Calculated properties

clean In0.5Ga0.5As(110) surface, recoil ejection of As from the surface, kick 25° from the outward normal at a random open azimuth to the As atom, which has 2 As-In and 1 As-Ga bonds to the surface and is outermost, 1.46 nm² cell at 0 K, one trajectory after a recoil of 7.719 eV by r²SCAN molecular dynamics → restoring force F acting on the recoiling As atom at 156.65 fs 0.50 eV/Å, restoring force F acting on the recoiling As atom at 197.37 fs 0.31 eV/Å, restoring force F acting on the recoiling As atom at 252.64 fs 0.18 eV/Å
glassy Y2Si2O7, reaction Si-O + NH3 → Si-NH2 + H-O of one molecule with one Si-O bond, at one 1.61 Å bond picked for a low transition state, with the attacked Si bonded to 4 O, and the leaving O to 1 Si and 2 Y at angles of 88° and 141° to the bond, at the transition state by r²SCAN+rVV10 (remark: a learned potential made the glass; other bonds change too; the highest of 2 saddles; the attacked bond doesn't fully break) → wavenumber of the imaginary mode with the remaining glass immobilised 78 cm^-1, separation between the Si under attack and the departing O 1.74 Å, d(Si–N) between the attacked atom and the N from the molecule 2.45 Å, N–H distance (N from the molecule, H the transferred atom) 3.25 Å, distance between the leaving-group oxygen and the transferring hydrogen 0.99 Å
the gas-phase ligand exchange ReCl5 + SiH2Cl2 → ReHCl4 + SiHCl3 by ωB97X-D3(BJ) → 298 K reaction entropy at 1 bar 13.8 J/(mol K), zero-point energy difference (products minus reactants) 0.0 kJ mol⁻¹
Ge (germanium) (Fd-3m, #227), ordered alloy with Sn on 1 of 16 Ge sites, Ge15Sn (R3m), uncharged cell, stretched in the [111] direction with all other strains free to relax by r2SCAN → length of the most stretched Ge–Ge bond at 12.5% tensile strain 2.774 Å, length of the most stretched Ge–Ge bond at 15% tensile strain 2.849 Å, length of the most stretched Ge–Ge bond at 17.5% tensile strain 2.967 Å, length of the most stretched Ge–Ge bond at 20% tensile strain 3.098 Å